First-principles data

Calculations on the (100) surface of IrPdGe (P4/nmm) (5.8 Å film) with r²SCAN yield a surface energy σ of 1.6 J m⁻².

With r²SCAN, we obtain for the (10-10) Co3Ta surface (P63/mmc) (8.8 Å film) a work function φ of 4.5 eV.

Calculations on the (10-10) CuNi3Y2 surface (P63/mmc) (8.8 Å film) with r²SCAN+rVV10 yield a calculated E_gap of 0.0 eV.

Calculations on Mo2NbS10Ta2 (Cm) with rVV10 yield an enthalpy of formation of -1.1 eV per atom.

Calculations on the (100) surface of Ga2Al3P5 (C2) (17.3 Å film) with HSE03 yield a calculated E_gap of 1.0 eV.

Calculations on Si_Pd^0 in PdSi2Ti2 (C2/m) (30-atom cell, from the pure elements) with HSE06 (remark: doubtful: it includes the strain energy of another functional's geometry) yield a defect formation enthalpy ΔHf of 1.5 eV.

Calculations on the (101) surface of Co2CuAl3 (P4/mmm) (13.4 Å film) with BLYP (remark: doubtful: it includes the strain energy of another functional's geometry) yield a surface energy σ of 1.5 J m⁻².

Calculations on ordered Mg0.5Zn0.5La (P4/mmm) with r²SCAN+SOC yield a calculated E_gap of 0.0 eV.

With HSE06, we obtain for N substituting for As in Al3PAsSb (C222) (12.5% N) a calculated largest eigenvalue gap in the neighborhood of the Fermi level of 1.478 eV and a calculated energy of the lowest unoccupied state relative to the highest occupied state of 1.478 eV.

Calculations on the (100) AuNi2Zn surface (Pmmn) (4.2 Å film) with GGA-PBEsol yield an electronic DOS in a window of about ±0.2 eV centered on the Fermi energy of 1.460 states/eV per atom.

With r²SCAN, we obtain for the (110) ordered MgZr0.5Ti0.5 surface (P4mm) (4.2 Å film) an electronic DOS in a window of about ±0.2 eV centered on the Fermi energy of 1.135 states/eV per atom.

Calculations on Mg_Ti^0 in Mg2O7SrTi2 (Imm2) (24-atom cell) with r²SCAN+D3(BJ) (remark: doubtful: the moment doesn't fit the electron count, so bands are partly filled on this k-mesh) yield a total spin moment per cell of 1.875 μ_B and a largest single-site spin moment (m_max) of 0.636 μ_B.

With HSE03, we obtain for Zn_Ga in GaPt4Sn (P4/mmm) (1 in 4) an electronic DOS in a window of about ±0.4 eV centered on the Fermi energy of 0.295 states/eV per atom.

Calculations on Li_i^0 in Ba4O12PbSn3 (Im-3m) (40-atom cell, from the pure elements) with r²SCAN yield a defect formation enthalpy ΔHf of -0.2 eV.

Calculations on LiNb3O12Sr4 (Im-3m) with GGA-PBEsol yield a calculated E_gap of 2.4 eV.

With rVV10, we obtain for a two-dimensional (2D) nanosheet of FGaS (Pnnm) (1 layer) a reciprocal of the direction-averaged inverse hole effective mass of 0.726 mₑ.

With HSE06, we obtain for a neutral Ag interstitial in Au6AgSn (P-6m2) (24-atom cell, from the pure elements) (remark: doubtful: it includes the strain energy of another functional's geometry) a defect formation enthalpy ΔHf of 2.2 eV.

Calculations on the (010) Au2PRbSe4 surface (I222) (16.0 Å film) with HISS yield a calculated E_gap of 2.8 eV.

With GGA-PBEsol, we obtain for CoGa4Ru2Sc (R-3m) a B0 of 161 GPa.

With HSE06, we obtain for AsAuLa (P3m1) (remark: doubtful: it includes the strain energy of another functional's geometry) an enthalpy of formation of -1.1 eV per atom.

Calculations on Nb3Ni9Ti2Zr (P1) with GGA-PBEsol yield an electronic DOS in a window of about ±0.4 eV centered on the Fermi energy of 0.925 states/eV per atom and an alloy formation enthalpy from the Cm parent compounds Ti2Nb4Ni9 and Zr4Ti2Ni9 of 3.767 meV atom⁻¹.

Calculations on the (10-10) Mo3Sb2V3 surface (R32) (6.1 Å film) with GGA-PBEsol yield a surface energy σ of 2.3 J m⁻².

Calculations on AlBa4GaIr2 (Pm) with r²SCAN+SOC yield an electronic DOS in a window of about ±0.4 eV centered on the Fermi energy of 0.890 states/eV per atom.

With mBEEF, we obtain for Pt_Mg^0 in HfMgPdPt (F-43m) (32-atom cell, from the pure elements) (remark: doubtful: it includes the strain energy of another functional's geometry) a defect formation enthalpy ΔHf of 0.6 eV.